## reaction Ru(C6H6)(chd)* + O* → Ru(cyclo[CH2CHCHCHCHCH])(C6H6)* + OH* on Ru(0001) precovered with 5.0 O per nm², 1.59 nm² cell, chd: 1,3-cyclohexadiene
r²SCAN+rVV10//rev-vdW-DF2 results
remark: the same calculation in rev-vdW-DF2 missed its lab check on clean surfaces' barriers; the clean surface's cell may differ in width
transition-state energy relative to that on the clean surface, both referenced to the gas phase: 0.46 eV